Simulation summary

| Crystal | Symmetry | Case | Theory | Remark | Result |
|---|---|---|---|---|---|
| cubic ordered CsI0.5Br0.5 | #225 | - | DFT-LDA | - | volume 39 Å3/atom |
| trigonal ordered Mg0.5Zn0.5O | #156 | +2% biaxial strain in the (10-10) plane | GLLB-SC | - | electron effective mass m* 0.33 m₀ |
| tetragonal ordered Ge0.5Sn0.5O | #129 | - | rev-vdW-DF2 | - | mass density 5.740 g cm⁻³; mean distance to the closest neighbouring atom 2.143 Å; unit cell dimension a 3.729 Å; unit-cell parameter c 9.290 Å; avg. NN distance at the Ge site (4 neighbors) 2.118 Å |
| tetragonal Sr2TiRuO6 | #87 | -3% biaxial strain in the (110) plane | GGA-PBE | - | N(E) within ~0.2 eV of EF 0.566 states/eV per atom; ΔE vs. the undeformed cell 27.58 meV per atom; ⟨σ∥⟩ (tension positive) -12.55 GPa |
| monoclinic ordered Zr0.5Ti0.5O2 | #13 | - | r2SCAN meta-GGA | doubtful | reciprocal of the direction-averaged inverse hole effective mass 1.696 m₀ |
| WNbMo2 | Fm-3m | - | GGA-PBE | - | longitudinal sound velocity vl (polycrystalline) 5.771 km/s; transverse elastic wave velocity in the polycrystal 3.048 km/s; elastic-constant Debye temperature TD 399.7 K |
| trigonal CrMnP2 | #164 | - | PET-OMat-S (machine-learned potential) | - | formation energy -0.5 eV/atom |
| InGa5SbAs5 | P3m1 | -1% biaxial strain in the (0001) plane | PET-MAD-S 1.6+D3(BJ) (machine-learned potential) | - | volume 24 Å3/atom |
| hexagonal NbSeTe | #186 | - | PBE+D3(BJ) | - | E − E(P-6m2 order, 35% unlike pairs) -4.640 meV per atom |
| hexagonal GeTiO4 | #186 | - | GGA-PBE | - | formation energy -2.3 eV/atom |
| MgCdSc4O8 | F-43m | on the lattice of MgCdIn4O8 | GGA-PBEsol | without LO-TO splitting | ω_max(Γ) 579 cm⁻¹ |
| tetragonal SrYNi2O5 | #123 | - | PBE+U | - | magnetic moment per atom 0.3 Bohr magnetons per atom |
| TiNb2CN2 | P3m1 | -1.2% uniaxial strain along [11-20] | SevenNet-l3i5 (machine-learned potential) | - | volume 11 Å3/atom |
| tetragonal KMgAs | #129 | on the lattice of KMgSb | r2SCAN meta-GGA | without LO-TO splitting | ω_max(Γ) 268 cm⁻¹ |
| trigonal MgSnN2 | #156 | - | SevenNet-l3i5 (machine-learned potential) | - | elastic stiffness c44 46.13 GPa; polycrystalline Poisson's ratio ν (Hill average) 0.290; longitudinal sound velocity vl (polycrystalline) 5.978 km/s; transverse elastic wave velocity in the polycrystal 3.253 km/s; elastic-constant Debye temperature TD 443.0 K |
| Co2Ni2CuPd | P3m1 | +2% uniaxial strain along [0001], other dimensions held | GGA-PBE | - | N(E) within ~0.4 eV of EF 1.193 states/eV per atom; degree of spin polarisation around EF -67.93 %; highest spin moment of any atom 1.854 μ_B; ΔE vs. the undeformed cell 4.516 meV per atom; longitudinal stress in uniaxial tension (+) or compression (−) 5.924 GPa |
| orthorhombic Co4NiSi10 | #71 | - | GGA-PBEsol | - | maximum first-shell bond length around silicon 2.685 Å |
| hexagonal VSSe | #187 | -2% biaxial strain in the (0001) plane | r2SCAN+rVV10 | - | N(E) within ~0.2 eV of EF 0.270 states/eV per atom; degree of spin polarisation around EF -14.99 %; highest spin moment of any atom 0.986 μ_B |
| hexagonal CaCu5 | #191 | - | GGA-PBEsol | - | volume 14 Å3/atom |
| tetragonal BaFe2PbO6 | #123 | - | GGA-PBEsol | - | highest spin moment of any atom 2.870 μ_B |
| monoclinic Au3PdSn4 | #10 | +2% uniaxial strain along [100] | PET-OMat-S (machine-learned potential) | - | volume 23 Å3/atom |
| tetragonal In2Ga2Al3P7 | #119 | -3% uniaxial strain along [001], other dimensions held | SevenNet-l3i5 (machine-learned potential) | - | ΔE vs. the undeformed cell 6.872 meV per atom; longitudinal stress in uniaxial tension (+) or compression (−) -3.284 GPa |
| InGa2AlSe6 | R3 | - | DFT-LDA | - | volume 22 Å3/atom |
| tetragonal Co2NiCu | #139 | - | SCAN | - | formation energy 0.1 eV/atom |